Ca<sub>2</sub>AuGa<sub>2</sub> (C2/m)
functional: r²SCAN
plasma frequency: 3.26 eV
root-mean-square Fermi velocity: 4.00 ×10⁵ m/s
ρ<sub>0λ</sub> product: 20.3 ×10⁻¹⁶ Ω m²
minimum plasma frequency: 2.33 eV
plasma frequency along the direction where it is highest: 4.11 eV
resistivity × MFP along the best axis: 13.7 ×10⁻¹⁶ Ω m²

CrAg<sub>8</sub> (I4/mmm)
functional: r²SCAN
interband ε<sub>2</sub> at 3 eV: 2.6
interband ε<sub>2</sub> at 5 eV: 4.6

K<sub>3</sub>Pm<sub>2</sub>SmTe<sub>6</sub> (C2/m)
functional: HSE
remark: 4f levels left out
theoretical band gap E<sub>g</sub>: 1.86 eV

NbVWRu (F-43m)
functional: r²SCAN
plasma frequency: 3.30 eV
root-mean-square Fermi velocity: 4.11 ×10⁵ m/s
ρ<sub>0λ</sub> product: 21.2 ×10⁻¹⁶ Ω m²

CaZn2AlSi (I-4m2)
functional: r²SCAN
ΔE<sub>f</sub>: -0.30 eV/atom

Co<sub>3</sub>CrO<sub>8</sub> (Cc)
functional: r²SCAN+U
net magnetic moment μ: 0.00 Bohr magnetons per atom

NiP<sub>2</sub> (Pnnm)
functional: r²SCAN
average Bader charge of Ni: 0.17 e
average Bader charge of P: -0.09 e

Ce<sub>2</sub>HTe<sub>2</sub>F (P-6m2)
functional: r²SCAN
μ<sub>0M</sub>: 0.17 T